Formula & System & Method & TS distance between the S and As atoms that become bonded [Å] & TS distance between the H and As atoms that become bonded [Å] & d(S–H) at the TS (bond cleaved) [Å] & Lower-bound estimate of the transition structure's imaginary frequency [cm-1] \\
\hline
clean GaAs(111)B-2×2 & reaction H2S(g) → SH* + H* (dissociative adsorption) at two atoms of one trimer (bare As and bare As), 1.66 nm² cell & r2SCAN+rVV10 & 2.62 & 1.55 & 2.23 & 469 \\